DFT results

Q: What does r2SCAN on r2SCAN+rVV10 geometries give for a polar o-phase (Pca21) Hf₀.₅Zr₀.₅O₂ (001) film with 6 layers of metal ions and vacuum on both sides (polar axis c, Hf and Zr in alternate planes, 1×2 cell, with 2 × (OH⁻ added on the positive face and H⁺ added on the negative face), doped with 2 La for Hf and 1 O vacancy per 53 Å² cell, dopants in the middle layers) (remark: not checked against measurements; the doped film is only metastable)?
A: The solution energy (hexagonal La₂O₃ consumed, monoclinic HfO₂ formed) is 0.381 eV per La.

Q: What does PBEsol on r2SCAN+rVV10 geometries give for an isolated slab with 6 metal-atom layers built from bulk P42/nmc ZrO₂ in the (101) orientation (indexed on a 3.6 × 3.6 × 5.2 Å cell, bare, doped with 2 La for Zr and 1 O vacancy per 45 Å² cell, dopants in the middle layers) (remark: not checked against measurements; the doped film is only metastable)?
A: The solution energy (hexagonal La₂O₃ consumed, monoclinic ZrO₂ formed) is -0.023 eV per La and the size of the change in the vacuum-level discontinuity caused by doping is 0.44 eV.

Q: What does LDA on r2SCAN+rVV10 geometries give for an unsupported (001) nanosheet comprising 6 cationic layers of m-HfO₂ (P21/c) (2×1 cell, bare, doped with 1 La for Hf and 1 interstitial H per 53 Å² cell, dopants in the outermost cation layer) (remark: not checked against measurements)?
A: The solution energy E_sol referenced to h-La₂O₃, H₂O and m-HfO₂ is -2.723 eV per La and the Δ(E_vac,near − E_vac,far) on doping (faces near to and far from the dopants) is -1.07 eV.